Computed values

Cu0.492Pt0.508 (space group Fm-3m, #225), disordered solid solution
functional: r²SCAN
formation energy: -0.12 eV per atom

CsCl-type RhYb
functional: r²SCAN
formation energy: -0.70 eV per atom